r²SCAN run on Mo substituting for Ru at the RuAl(110)/Ta-terminated WC-type TaN(0001) coincidence interface, lowest-energy site, one solute atom per 1.51 nm², 6:10 surface unit cell match, twist angle 24.7°, TaN strain 1.6% and -0.5% (remark: an idealized interface, with no sites tried inside the TaN) finished: shortest Mo-Al distance from the solute = 2.64 Å, shortest Mo-Ta distance from the solute = 2.66 Å, shortest Mo-Ru distance from the solute = 2.72 Å, Bader charge of the Mo solute = -0.52 e, Voronoi volume of the Mo solute = 15.3 Å³